Computed values

- CsCl-type BeCo, As-on-Be substitution, 1 in every 16 substituted: r2SCAN meta-GGA density of electronic states g(E) within roughly 0.4 eV on either side of the Fermi level 0.785 states/eV per atom, electron spin polarization in an energy window around E$_F$ -28.80 %, highest spin magnetic moment among all atomic sites 0.545 μB
- TiTaSi4 in Amm2, (010) surface, 5.3 Å film: DFT (PBE) work function 4.71 eV
- PtNi$_3$Al$_4$ in P4/mmm, no. 123, (110) surface plane, film thickness 4.1 Å: DFT (PBEsol) density of electronic states g(E) within roughly 0.2 eV on either side of the Fermi level 0.672 states/eV per atom
- In5P4As in I-4m2, (100) surface, 4.2 Å film: MACE-MPA-0 (machine-learned potential) surface energy 0.47 J/m2
- YSc$_2$InN$_4$ in P4/mmm, no. 123, O-on-N substitution (next to 2 In and 4 Sc), 1 in every 16 substituted: DFT (PBEsol) (remark: doubtful) energy of substitution -2.86 eV
- WAsI in Pm, no. 6: r2SCAN+D3(BJ) theoretical VBM–CBM gap 0.00 eV
- Ga$_2$CS in R3m, no. 160: DFT (PBEsol) single-crystal elastic constant C13 39.99 GPa, single-crystal elastic constant C33 157.7 GPa, single-crystal elastic constant C44 35.75 GPa, Poisson's ratio (Voigt–Reuss–Hill average) 0.266, longitudinal sound velocity v$_l$ (polycrystalline) 6.015 km s⁻¹, transverse acoustic velocity v$_T$ in polycrystalline form 3.397 km s⁻¹
- Zn$_4$SnSiO$_8$ in F$\bar{4}$3m, no. 216, N-on-O substitution (1-fold site), 1 in every 32 substituted: DFT (PBEsol) energy of substitution 4.47 eV
- rock-salt lithium fluoride, S-on-F substitution, 1 in every 16 substituted: DFT (PBEsol) net magnetic moment of the simulation cell (spin only) 0.999 μB, highest spin magnetic moment among all atomic sites 0.476 μB
- beta-lead(II) oxide in Pbcm, no. 57, 2D slab, 1 monolayer: PBE+D3 hole effective mass (harmonic mean over directions) 1.340 m_e
- SnSSe in P2$_1$/m, no. 11, 2D slab, 1 monolayer: PBE+D3(BJ) theoretical direct band gap 1.079 eV
- ScTaGe2Te2 in P4mm, neutral Te-on-Ge antisite, 24-atom cell: DFT (PBEsol) density of electronic states g(E) within roughly 0.4 eV on either side of the Fermi level 0.341 states/eV per atom